Calculated properties

Task: estimate the DFT (r2SCAN) result for D023-ZrGa₃ in I4/mmm.
Answer: 4d orbital population per Zr atom (occupied states) 3.4, band center ε_4d − EF of occupied Zr states -2.64 eV, 4s orbital population per Ga atom (occupied states) 1.0, band center ε_4s − EF of occupied Ga states -6.66 eV, 4p orbital population per Ga atom (occupied states) 2.0 and band center ε_4p − EF of occupied Ga states -3.96 eV

Task: estimate the hybrid DFT (HSE06) result for Ba2CuTeO6 in I4/mmm.
Answer: calculated VBM–CBM gap 2.96 eV

Q: What does DFT (r2SCAN) give for monoclinic Ni₃SiB in C2/m?
A: The intensity reflection coefficient at 450 nm is 47 %, the intensity reflection coefficient at 550 nm is 52 %, the intensity reflection coefficient at 633 nm is 55 % and the intensity reflection coefficient at 650 nm is 56 %.

Q: What does DFT (r2SCAN) give for orthorhombic YTi₂ in Cmcm?
A: The V/N is 22.6 Å3/atom.

Task: estimate the r2SCAN+rVV10 result for rhombohedral Rb₄TlNp₃Se₈ in R-3m.
Answer: largest sphere-integrated spin magnetic moment 3.48 μB

Q: What does DFT (r2SCAN) give for tetragonal Ta₅Ga₂Al in I4/mcm?
A: The absolute value of the nuclear quadrupole coupling constant of aluminum is 1.94 MHz and the frequency of the uppermost Al NQR line is 0.582 MHz.

Q: What does r2SCAN+U give for Y2BiPuO8 in Cmmm?
A: The unsigned on-site spin magnetic moment (Pu, w/ SOC) is 2.57 μB.

Task: estimate the r2SCAN+rVV10 result for orthorhombic LiInI₂ in Pnma.
Answer: average QTAIM atomic volume of Li 4.0 Å3, average QTAIM atomic volume of In 32.0 Å3 and average QTAIM atomic volume of I 51.0 Å3

Task: estimate the r2SCAN+U result for monoclinic Rb₂CrO₃ in C2/c.
Answer: opposite-spin valence band edge below the VBM 1.71 eV and width of the fully spin-polarized energy window above the CBM 0.79 eV

Q: What does r2SCAN+U give for Cu3Mg3(AsO4)4 in P21/c?
A: The 2p orbital population per O atom (occupied states) is 5.1 and the occupied O 2p band center relative to the valence band maximum is -2.80 eV.

Q: What does DFT (r2SCAN) give for tetragonal ThGeO₄ in I4₁/a?
A: The electron effective mass is 0.76 m_0.

Task: estimate the r2SCAN+rVV10 result for Li2YAcTe4 in P2/m.
Answer: enthalpy of formation -1.54 eV per atom